{"formula": "tetragonal ZrOS", "sg": "P4/nmm", "case": "(101) surface, 9.3 Å film", "xc": "MACE-MPA-0 (machine-learned potential)", "γ_surf [J m-2]": 1.15}
{"formula": "(100) ordered W0.5Mo0.5 surface", "sg": "Cmmm", "case": "thickness t = 6.3 Å", "xc": "DFT (PBE)", "remark": "doubtful: it includes the strain energy of another functional's geometry", "γ_surf [J m-2]": 3.64}
{"formula": "GaAlNP", "sg": "P3m1", "case": "(11-20) surface, 7.1 Å film", "xc": "SevenNet-0 (machine-learned potential)", "γ_surf [J m-2]": 0.43}
{"formula": "(110) Cd1 Te1 surface", "case": "thickness t = 11.7 Å", "xc": "Stillinger-Weber (force field)", "γ_surf [J m-2]": 0.55}
{"formula": "(11-20) Pt1 Se1 Te1 surface", "sg": "P3m1", "case": "thickness t = 5.9 Å", "xc": "r2SCAN meta-GGA", "remark": "doubtful: it includes the strain energy of another functional's geometry", "γ_surf [J m-2]": 0.81}
{"formula": "(110) B2 MnV surface", "case": "thickness t = 8.0 Å", "xc": "PET-OMat-S (machine-learned potential)", "γ_surf [J m-2]": 2.95}
{"formula": "(001) scheelite-type CaSeO4 surface", "case": "thickness t = 11.6 Å", "xc": "DFT (PBEsol)", "γ_surf [J m-2]": 0.41}
{"formula": "(100) B1 C1 Ti2 surface", "sg": "P2_1/m", "case": "thickness t = 8.7 Å", "xc": "r2SCAN+rVV10", "γ_surf [J m-2]": 2.00}
{"formula": "(11-20) As1 Sb1 surface", "sg": "R3m", "case": "thickness t = 10.1 Å", "xc": "DFT-LDA", "γ_surf [J m-2]": 0.59}
{"formula": "(11-20) C4 Ge1 Si3 Sn2 surface", "sg": "R3m", "case": "thickness t = 6.8 Å", "xc": "r2SCAN meta-GGA", "remark": "doubtful: it includes the strain energy of another functional's geometry", "γ_surf [J m-2]": 1.39}
{"formula": "(010) Bi4 Cl1 O4 P1 surface", "sg": "C2/m", "case": "thickness t = 7.7 Å", "xc": "MACE-MPA-0+D3(BJ) (machine-learned potential)", "γ_surf [J m-2]": 0.70}
{"formula": "(11-20) As1 Ga2 In1 Sb2 surface", "sg": "P3m1", "case": "thickness t = 8.6 Å", "xc": "PET-MAD-S 1.6 (machine-learned potential)", "γ_surf [J m-2]": 0.45}
{"formula": "GdS", "sg": "Fm-3m", "case": "(110) surface, 5.9 Å film", "xc": "SevenNet-l3i5 (machine-learned potential)", "remark": "not the ground state", "γ_surf [J m-2]": 1.00}
{"formula": "(100) Ba1 Sn1 surface", "sg": "Cmcm", "case": "thickness t = 8.1 Å", "xc": "MS2", "remark": "doubtful: it includes the strain energy of another functional's geometry", "γ_surf [J m-2]": 0.77}
{"formula": "(11-20) ordered Mg0.75Zn0.25O surface", "sg": "R-3m", "case": "thickness t = 6.0 Å", "xc": "SevenNet-0 (machine-learned potential)", "γ_surf [J m-2]": 1.92}
{"formula": "(100) orthorhombic NiGe surface", "sg": "Pnma", "case": "thickness t = 8.0 Å", "xc": "DFT (PBEsol)", "γ_surf [J m-2]": 2.03}